Computed values

Within HSE06, a S-for-P substitution in cubic AlP (charge state +1) is found to have a S self-force constant (same in all directions) of 8.2 eV/Å².
Within r2SCAN, a S-for-P substitution in zinc-blende BP (charge state +1) is found to have a S self-force constant (same in all directions) of 17.8 eV/Å².